{"compound": "monoclinic Br₈Na₂Sn₃", "space_group": "C2/m", "method": "r2SCAN+rVV10", "electron density of states mass [m_e]": 0.60, "effective density of conduction states at 300 K [per cm³]": 1.2e+19, "distance to the next conduction band [eV]": 0.50, "hole mass [m_e]": 2.4, "hole density of states mass [m_e]": 4.0, "effective density of valence states at 300 K [per cm³]": 2e+20}
{"compound": "HfOS", "space_group": "P213", "method": "DFT (r2SCAN)", "electron density of states mass [m_e]": 4.3, "effective density of conduction states at 300 K [per cm³]": 2.2e+20, "distance to the next conduction band [eV]": 0.00, "hole mass [m_e]": 1.3, "hole density of states mass [m_e]": 2.5, "effective density of valence states at 300 K [per cm³]": 9.8e+19}
{"compound": "trigonal Mo₂Se₂Te₄W", "space_group": "P3m1", "method": "r2SCAN+rVV10", "electron density of states mass [m_e]": 1.5, "effective density of conduction states at 300 K [per cm³]": 4.4e+19, "distance to the next conduction band [eV]": 0.90, "hole mass [m_e]": 0.79, "hole density of states mass [m_e]": 1.5, "effective density of valence states at 300 K [per cm³]": 4.5e+19}
{"compound": "Na3AlO3", "space_group": "P21/c", "method": "DFT (r2SCAN)", "electron density of states mass [m_e]": 0.43, "effective density of conduction states at 300 K [per cm³]": 7e+18, "distance to the next conduction band [eV]": 1.85, "hole mass [m_e]": 12, "hole density of states mass [m_e]": 12, "effective density of valence states at 300 K [per cm³]": 1.1e+21}
{"compound": "CaMn2Si4O12", "space_group": "P1", "method": "r2SCAN+U", "electron density of states mass [m_e]": 8.3, "effective density of conduction states at 300 K [per cm³]": 6e+20, "distance to the next conduction band of its spin [eV]": 0.15, "hole mass [m_e]": 8.3, "hole density of states mass [m_e]": 5.2, "effective density of valence states at 300 K [per cm³]": 3e+20}
{"compound": "hexagonal F₃Fe", "space_group": "P6/mmm", "method": "r2SCAN+U", "electron density of states mass [m_e]": 36, "effective density of conduction states at 300 K [per cm³]": 5.4e+21, "distance to the next conduction band of its spin [eV]": 0.00, "hole mass [m_e]": 4.8, "hole density of states mass [m_e]": 7.6, "effective density of valence states at 300 K [per cm³]": 5.2e+20}
{"compound": "tetragonal Bi₂ClO₄Tm", "space_group": "P4/mmm", "method": "DFT (r2SCAN)", "electron density of states mass [m_e]": 0.29, "effective density of conduction states at 300 K [per cm³]": 3.9e+18, "distance to the next conduction band [eV]": 2.30, "hole mass [m_e]": 1.0, "hole density of states mass [m_e]": 1.9, "effective density of valence states at 300 K [per cm³]": 6.8e+19}
{"compound": "Tl2PbVCl6", "space_group": "P-1", "method": "r2SCAN+U+rVV10", "electron density of states mass [m_e]": 1.9, "effective density of conduction states at 300 K [per cm³]": 6.4e+19, "distance to the next conduction band of its spin [eV]": 0.00, "hole mass [m_e]": 11, "hole density of states mass [m_e]": 11, "effective density of valence states at 300 K [per cm³]": 9.2e+20}